Ag3Cu [P4/nmm, tetragonal], (100) facet, film thickness 8.5 Å; r2SCAN+D3(BJ)-ATM (remark: doubtful); electronic density of states near the Fermi level (within about 0.2 eV): 0.345 states/eV per atom
Sr2ScZrO6 [P21/c, monoclinic], neutral vacant zirconium site, supercell size: 40 atoms; r2SCAN; electronic density of states near the Fermi level (within about 0.4 eV): 0.992 states/eV per atom